DFT results

m-HfO2(001), bare and reconstructed, then with O replaced by 2 Br at 0.9 per nm², recoil ejection of Hf from the surface, kick along the outward normal to the Hf atom, which has 5 Hf-O and 1 Hf-Br bonds to the surface and lies 1.92 Å below the highest atom, 1.06 nm² cell at 0 K, one trajectory after a recoil of 14.96 eV, the departing fragment being the kicked atoms with any ligands that hung on them, less any that have broken away by r2SCAN molecular dynamics (remark: may be off, as the trajectory didn't conserve energy well) => rise of the departing fragment (at 14.42 fs) 0.57 Å, rise of the departing fragment (at 26.81 fs) 1.01 Å, rise of the departing fragment (at 43.08 fs) 1.55 Å, rise of the departing fragment (at 60.53 fs) 2.08 Å, rise of the departing fragment (at 78.53 fs) 2.57 Å, rise of the departing fragment (at 101.16 fs) 3.03 Å